First-principles data

formula; symmetry; system; functional; result
rhombohedral InAlO3 (indium aluminum oxide); R3c, #161; (10-10) plane strained biaxially by -0.5%; HSE06@PBE; calculated smallest direct gap 3.823 eV
rhombohedral intermetallic Zr3Mo3Bi2; R32, #155; -; PET-MAD-S 1.6 (machine-learned potential); bulk modulus 147 GPa